Simulation summary

## orthorhombic Ba2La2O5(010) (space group Pbam, #55)
r2SCAN results
remark: on (010), next to Ba, La and O
r2SCAN E_act for surface dissociation of H2 (gas-phase initial state): 0.15 eV
kinetic barrier to dissociation of surface-bound H2 with the r2SCAN meta-GGA: 0.24 eV
r2SCAN saddle-point energy for H2 dissociation: 0.15 eV
r2SCAN dissociative adsorption energy of H2 (adjacent fragments): 0.02 eV

## triclinic ordered LaSe1.75S0.25 (space group P1, #1)
optB88-vdW results
computed smallest direct band-gap energy Eg,dir: 0.69 eV

## Y5Ir19P12 (space group P-62m)
r2SCAN results
D_calc: 13.56 g/cc
formation energy ΔEcp relative to the most competing phases: 18 meV/atom
cohesive energy Ec: 6.35 eV per atom
DOS at the Fermi level: 0.36 per eV per atom

## tetragonal ScSnO(001) (space group P4/nmm, #129)
r2SCAN results
adsorption energy of the undissociated NH3 molecule with the r²SCAN meta-GGA: -1.18 eV

## tetragonal Sr2PtN2 (space group I4/mmm, #139), neutral nitrogen vacancy (VN), N-rich
r2SCAN results
E_form: 1.5 eV

## tetragonal Fe3Pd4 (space group I4/mmm, #139), elements: metals
r2SCAN results
minimum site-exchange energy of two unlike atoms: 0.28 eV

## hexagonal NiS, interstitial fluorine atom (F_i)
r2SCAN results
remark: may include the filling of a band, for that concentration alone, with a doubt in its output, with the framework broken
binding energy for single-F insertion: -1.29 eV

## monoclinic AlSi31O64 (space group C2, #5)
r2SCAN results
remark: the magnetic order is undecided
max. atomic moment: 0.15 μ_B
saturation magnetization: 0.01 T
magnetic energy difference ΔE = E_other − EFM (lowest-energy other order): 26 meV per magnetic atom

## monoclinic Tb2Ir2Ge(11-1) (space group C2/c, #15)
r2SCAN results
surface formation energy: 1.3 J m-2

## cubic Li4Rh8SbTe3 (space group Pm-3m, #221)
r2SCAN+rVV10 results
net spin moment: 0.2 μB/atom

## tetragonal InBi (space group P4/nmm, #129)
r2SCAN+rVV10 results
D_calc: 8.82 g/cc
formation energy ΔEcp relative to the most competing phases: 12 meV/atom
cohesive energy Ec: 2.62 eV per atom
DOS at the Fermi level: 0.23 per eV per atom

## tetragonal NaAg8Al4 (space group I4/mmm, #139)
r2SCAN+rVV10 results
bulk elastic modulus: 93 GPa

## orthorhombic Y2GaP (space group Cmcm, #63), neutral gallium vacancy (VGa)
r2SCAN results
total magnetic moment difference (cell with one vacancy minus perfect cell): 0.00 μ_B

## VFe3Al2 (space group P-3m1), (11-20) surface
r2SCAN results
surface formation energy: 2.2 J m-2

## Fe2SiO4 (space group R3m), (01-12) surface
r2SCAN results
remark: may be polar
surface formation energy: 1.3 J m-2

## orthorhombic BaIr2Ga2 (space group Fddd, #70)
r2SCAN results
average formation energy E_f for a vacancy set: 2.22 eV